At the PET-MAD-S 1.6 (machine-learned potential) level, rock-salt LaS (Fm-3m) (+3% biaxial strain in the (001) plane) shows a ΔE vs. the undeformed cell of 27.01 meV per atom and a direction-averaged in-plane stress σ$_{ip}$ (positive for tension) of 5.138 GPa.
At the PET-OMat-S (machine-learned potential) level, delafossite CuAlO2 (R-3m) (-3% biaxial strain in the (0001) plane) shows a ΔE vs. the undeformed cell of 21.02 meV per atom and a direction-averaged in-plane stress σ$_{ip}$ (positive for tension) of -11.68 GPa.
According to DFT (PBEsol), CuAu-ordered GaP$_{0.5}$As$_{0.5}$ (+1.5% biaxial strain in the (001) plane) has a cell volume per atom of 21.7 A^3/atom.
According to PET-OMat-S (machine-learned potential), Al$_3$PN$_2$ (I$\bar{4}$m2) has a formation energy per atom of -0.94 eV/atom.